First-principles data

* GeSiO4 [C2, No. 5], C2 order with 12% unlike pairs: vdW-DF-C09 (remark: doubtful: it includes the strain energy of another functional's geometry) total energy minus that of the C2 configuration in which 75% of pairs are unlike -16.67 meV per atom